First-principles data

formula; system; method; remark; adiabatic electron affinity including structural rearrangement of the anion [eV]; VDE of the rearranged anion [eV]
gaseous Al(O2CH)3; name: tris(formato)aluminium; PBE0-D3(BJ)//ωB97X-D3(BJ); "not checked against measurements; the ion is at best metastable"; 0.00; 2.60